O vacancy in low-density a-InGaZnO₄ (density 4.75 g/cm³), independent structural model 3 with 168 atoms / HSE06 + transition-state theory with r²SCAN prefactors (remark: a learned potential made the glass; not checked against measurements) / common logarithm of the defect's diffusion coefficient in cm² s⁻¹, charge state +2, 100 °C: -21.6 / common logarithm of the defect's diffusion coefficient in cm² s⁻¹, charge state +2, 200 °C: -16.9 / common logarithm of the defect's diffusion coefficient in cm² s⁻¹, charge state +2, 300 °C: -14.0 / common logarithm of the defect's diffusion coefficient in cm² s⁻¹, charge state +2, 400 °C: -11.9